{"formula": "Al-for-Ni substitution at the coincidence-site-lattice interface of NiSi2(111) (Si-terminated) and TaN(0001) (WC-type, Ta-terminated)", "case": "area per solute 0.88 nm², supercell with 7:12 surface cells, rotation angle 10.9°, in-plane strains in TaN of -1% and -1%", "xc": "PBEsol", "remark": "not checked against measurements; an idealized interface, with no sites tried inside the TaN", "ΔE_seg for the lowest-energy segregation site, bulk NiSi2 substitutional reference (negative = attractive) [eV]": -1.30}
{"formula": "Cu occupying a Ni site at the coincidence-site-lattice Σ5 (310)[001] symmetric tilt boundary in fluorite NiSi2", "case": "Ni substitutional site, 3.0 Å off the boundary plane, 1 solute/0.92 nm²", "xc": "r2SCAN", "remark": "not checked against measurements", "solute segregation energy, referenced to a substitutional site in bulk NiSi2 (negative values favour segregation) [eV]": -0.14}